Calculated properties

crystal  symmetry  system  theory  result  experiment
Cd4S2SeTe  No. 121  -  vdW-DF-C09  hole effective mass mh* harmonically averaged over directions 0.200 m_0  -
rutile ruthenium(IV) oxide  -  -1.5% (110) biaxial strain  r2SCAN  a-axis lattice constant 4.464 Å; unit cell dimension c 3.060 Å; crystallographic density Dx 7.249 g cm⁻³; average nearest-neighbor distance ⟨dNN⟩ 1.922 Å; minimum distance from O to its nearest neighbors 1.903 Å; largest O–ligand distance in the first coordination shell 1.977 Å  unstrained RuO2 (tetragonal, P42/mnm): a = 4.51, c = 3.11 Å, density 6.97 g/cm³ (relative density)
PdO2 (palladium dioxide)  No. 166  -  optPBE-vdW  elastic stiffness constant C33 42.24 GPa; elastic stiffness constant C44 9.59 GPa; VRH Poisson's ratio 0.268  -
Pt2AgAu5  No. 139  -  HSE06  formation energy per atom 0.0 eV/atom  -